Simulation summary

Calculations on orthorhombic AlLa2Ni9 in Cmmm with r²SCAN, from the Fermi surface yield a mean intraband plasma frequency of 2.95 eV.
With PBEsol, we obtain for the (111) surface of NiRh3 in I4/mmm an E_surf of 2.6 J/m².
With the study of a defect (r²SCAN+rVV10, against HSE06's band edges, with one trapped carrier's self-interaction removed), we obtain for beryllium substituting for aluminum (BeAl) in monoclinic Al2GeI8 in C2/m a ΔHf of the defect at EF = E_VBM + Eg/2 in its most favorable growth limit of 0.18 eV.
With r²SCAN+U, we obtain for monoclinic LaMnO6RbW in P2_1 a density of 6.96 g/cm3.
With vdW-DF-cx, we obtain for a (0001)-oriented surface of rhombohedral PtS in R-3m a work function φ of 5.4 eV.
With r2SCAN, we obtain for tetragonal BeHgTe2 in I-42d an ε_elec from r2SCAN of 9.47.
Calculations on cubic Cd2O4Ti in Fd-3m with r2SCAN yield a density of 6.15 g/cm3, a formation energy with respect to competing phases of 49 meV atom⁻¹ and a cohesive energy of 4.73 eV per atom.
With r²SCAN+rVV10, we obtain for a (10-10)-oriented surface of hexagonal CuDy3Se7Sn in P6_3 (remark: 4f levels left out) an E_vac − E_VBM of 5.7 eV.
Calculations on a (100)-oriented surface of tetragonal CaPt4Si2 in P4_2/mnm with r2SCAN yield an E_surf of 1.3 J/m².
Calculations on ErNbN2 in P63/mmc with r2SCAN (remark: 4f moments left out) yield a total magnetic moment per atom of 0.0 μB per atom.
With r2SCAN, we obtain for phosphorus in an interstitial position (P_i) in hexagonal Ru7Ta in P-6m2 a binding energy (BE) of one additional P atom of -1.33 eV, a relaxation volume of one P interstitial of 17.5 Å^3 and a change in total magnetic moment of the cell on adding one P atom of 0.00 μB.
Calculations on monoclinic MnMo4Ta5 in C2/m with r2SCAN yield a volume of 16 Å³ per atom.